Calculated properties

Within ωB97M-V//r²SCAN+rVV10, the reaction Zr(acac)3* + F* → Zr vacancy + ZrF(acac)3(g) at a top Zr atom (originally bonded to 6 F) on β-ZrF4(100) (1.54 nm² cell) (remark: not checked against measurements; a state may be metastable; crowded by its periodic images) is found to have a desorption energy of the volatile etch product of 4.64 eV.

The reaction Si-CH3 + HBr → Si-Br + CH4 of one molecule with one Si-CH3 bond in hydrogenated amorphous silicon carbonitride (SiCN:H) with 39% H (modelled as Si36N22C28H54) (at one 1.86 Å bond picked as typical, with the attacked Si bonded to 2 N and 2 C, and the leaving C to 3 H and 1 Si at angles of 110°, 111° and 112° to the bond, in the product) was studied in r²SCAN+rVV10 (remark: the glass is a bond-switching model), where its d(Si–Br) between the attacked atom and the Br from the molecule equals 2.24 angstrom.

Within PBE0-D3(BJ), the gas-phase reaction TiCp2(OiPr)2 → TiCp2H(OiPr) + Me2CO (remark: not checked against measurements) is found to have a molar enthalpy of reaction, Δ_rH_m, at 298 K of 123.1 kJ mol⁻¹ and a ΔS(298 K, 1 bar) for the reaction of 204 J/(mol K).

the gas-phase reaction Hf(MeCp)I3 → Hf(MeCp)I2 + I was studied in ωB97M-V//PBE0-D3(BJ) (remark: not checked against measurements), where its bond dissociation enthalpy (BDE) at 298 K equals 325.7 kJ mol⁻¹, its Gibbs free energy of reaction at 298 K and 1 bar equals 281 kJ mol⁻¹, its Gibbs free energy of reaction at 500 K and 1 bar equals 250 kJ mol⁻¹ and its Gibbs free energy of reaction at 700 K and 1 bar equals 219 kJ mol⁻¹.

Within LAK on r²SCAN geometries, an In atom (bonded to 5 O and 1 H; to 6 O without the defect; 2.11 Å from the defect) at an O vacancy holding one H (charge +1; as H on metal; the missing O was bonded to 2 In and 1 Zn; nearest metals In at 1.7 Å, In at 2.4 Å, Ga at 3.1 Å, Zn at 3.3 Å and In at 3.6 Å) in amorphous InGaZnO4 with a low mass density of 4.75 g cm⁻³ (remark: such values missed their lab check, which had only other elements; a learned potential made the glass) is found to have an indium-115 quadrupolar coupling C_Q of 197 MHz.

C–H bond scission in CH* to give C* and H* on Mo(110) at a precoverage of 10.7 O/nm² (1.12 nm² cell) was studied in harmonic transition-state theory on optB88-vdW//rev-vdW-DF2 (remark: the same calculation in rev-vdW-DF2 missed its lab check on clean surfaces' barriers; the layer has a lower arrangement that the search missed; the layer rearranges into a higher form than its reference, and a lower one may exist), where its log10 of the forward rate coefficient in s⁻¹ at 200 °C equals 2.6, its log10 of the forward rate coefficient in s⁻¹ at 300 °C equals 4.5 and its log10 of the forward rate coefficient in s⁻¹ at 400 °C equals 5.8.

Within r²SCAN+rVV10, the reaction C2H5* → H* + C2H4(g) (β-hydride elimination; the group's β H atom goes to a surface P atom that is bonded to its site) at the two atoms of one dimer (Ga-C2H5 and bare P) on mixed-dimer (2×4) reconstruction of otherwise bare GaP(001) (2.36 nm² cell) is found to have a Bader partial charge of the reacting gallium atom at the transition state of 0.61 e, a Bader partial charge of the reacting phosphorus atom at the transition state of -0.52 e and a Bader partial charge of the reacting hydrogen atom at the transition state of -0.09 e.

the reaction Ti(CH3CH(CH3)O)4* → Ti(CH3CH(CH3)O)3* + CH3CH(CH3)O* on Si-terminated C54-TiSi2(111) was studied in harmonic transition-state theory on r²SCAN+rVV10//rev-vdW-DF2 (remark: the same calculation in rev-vdW-DF2 missed its lab check on barriers), where its log10 of the forward rate coefficient in s⁻¹ at 200 °C equals -1.7, its log10 of the forward rate coefficient in s⁻¹ at 300 °C equals 0.9, its log10 of the forward rate coefficient in s⁻¹ at 400 °C equals 2.7, its log10 of the reverse reaction rate per site in s⁻¹ at unit coverages and 300 °C equals -1.8 and its log10 of the reactive sticking probability at 300 °C equals -3.4.

Within ωB97M-V/SMD//B3LYP-D4, the aqueous reaction between HF and SiCl(OH)2-Cl that breaks the Si–Cl bond (3 further explicit waters, etchant at 1 mol/L, associative path) (remark: this method missed its lab check) is found to have a Δ‡G at 25 °C (greatest increase from the reactants or any preceding local minimum) of 44.7 kJ mol⁻¹, a common logarithm of the transition-state theory (TST) rate per bond per second in 1 molar etchant at 25 °C of 5.0 and a decimal logarithm of the second-order Eyring rate coefficient per bond in dm³ mol⁻¹ s⁻¹ at 25 °C and infinite dilution of 5.0.

Within HSE06, Cl on O's site in amorphous In-Ga-Zn oxide (In:Ga:Zn = 1:3:6) (at an O site originally bonded to In at 2.12 Å, Zn at 2.15 Å, In at 2.29 Å, In at 2.41 Å) (remark: a learned potential made the glass; not checked against measurements; one site in one model; includes a lasting rearrangement of the glass) is found to have a reaction energy for filling the oxygen vacancy with ½Cl2 (charge state 0 → +1, Fermi level at the CBM, negative if favorable) of -2.40 eV and a reaction energy for filling the oxygen vacancy with ½Cl2 (charge state +2 → +1, Fermi level at the CBM, negative if favorable) of -2.43 eV.

P replacing Si in beta-Si3N4 (net spin 1 μB at charge 0 and 0 μB at charge -1, in a metastable form at charge 0) was studied in HISS (remark: one charge is never the lowest (negative U); it has rearranged away from the named sites), where its offset ΔQ of the potential energy curve minima for charge states 0 and -1 equals 8.22 amu^½ Å and its max. atomic displacement, 0/-1 equals 1.36 angstrom.

One HF molecule in a-Si:H with 10 at.% H (H12Si108 model) (at one cell's bottleneck, in a ring of 7 Si atoms, centred 1.93 Å from the nearest atom of the undisturbed glass, closest contact H to Si 1.87 Å, at the transition state) was studied in r²SCAN+rVV10 (remark: a learned potential made the glass; for the intact gas, which may also react with the glass), where its total Bader charge of the molecule equals -0.30 e, its molecular bond distance d_mol equals 1.030 angstrom, its displacement of the most displaced atom of the amorphous host equals 0.34 angstrom and its energy cost of deforming the glass equals 0.71 eV.